Calculated properties

MACE-MPA-0 (machine-learned potential) predicts that Mn2Mo2Cr3Ru [Pmmm] has a Hill shear modulus of 93.79 GPa, an E_VRH of 242.7 GPa, an isotropic Poisson ratio (VRH) of 0.294, a polycrystalline longitudinal sound velocity of 6.105 km/s, a transverse wave speed c_T in a polycrystalline solid of 3.298 km/s and a θ_D from the mean sound velocity of 460.8 K.
MACE-MPA-0 (machine-learned potential) gives CuBi2O6 [C2] a Hill shear modulus of 35.15 GPa, an E_VRH of 88.29 GPa, an isotropic Poisson ratio (VRH) of 0.256, a polycrystalline longitudinal sound velocity of 3.699 km/s, a transverse wave speed c_T in a polycrystalline solid of 2.119 km/s and a θ_D from the mean sound velocity of 293.6 K.